1. Ni2W (Cmcm, orthorhombic), +1% biaxial strain in the (001) plane: PBEsol atomic volume 12 A^3/atom